rocksalt ErS, [001] axis strained uniaxially by +1.2% / DFT-PBE (remark: not the ground state) / net spin moment 1.1 μB/atom
MoO9Te2 in P4/mmm, No. 123 / DFT-PBE / density of states within about 0.4 eV of the Fermi energy 0.196 states/eV per atom